Computed values

Within r2SCAN, stannite copper zinc germanium selenide (I-42m) is found to have a lattice parameter a of 5.579 Å, a lattice constant c of 11.19 Å, a density of 5.540 g/cm³ and an average nearest-neighbour interatomic distance of 2.405 Å. Measurements on it find a = 5.61 Å (reported as stannite, Cu/Zn disorder likely, X-ray diffraction) and a density of 5.48 g/cm³ (stannite, pycnometry).

Au5 Ge1 In1 (P4/mmm) was studied in r2SCAN, where its lattice parameter a equals 4.367 Å, its lattice constant c equals 6.908 Å, its density equals 14.78 g/cm³ and its average nearest-neighbour interatomic distance equals 2.730 Å.